compound, symmetry, theory, result
LaCaAsTe, P42/mmc, r2SCAN+rVV10, V/N 31 Å³ per atom
Ag3Sn5P6 (silver tin phosphide), I-43m, r2SCANh, theoretical band gap 1.1 eV